Calculations on a freestanding sheet of CuI (bilayer, 180° twist, I on top of I) with PBE+D3(BJ) yield an E_vac − E_VBM of 4.69 eV.